Calculated properties

compound	symmetry	case	theory	remark	ΔE<sub>sub</sub> [eV]
manganese distannide (MnSn<sub>2</sub>)	I4/mcm, No. 140	Nb substitutional on Mn, 1/8 substitution	HSE	doubtful: it includes the strain energy of another functional's geometry	-0.4
Li4Pt3Si	R32	Bi substituting for Si, 1 in 4	r²SCAN	doubtful: two programs disagree under PBEsol	2.7
LaRh2P2	Cmme	Y substituting for La, 1 in 6	SOGGA11	doubtful: it includes the strain energy of another functional's geometry	0.1
Sn<sub>5</sub>Ge<sub>2</sub>Si<sub>5</sub>	Pm, No. 6	Pb substitutional on Sn (next to 1 Ge and 3 Sn), 1/10 substitution	r2SCAN+SOC	doubtful: it includes the strain energy of another functional's geometry	0.5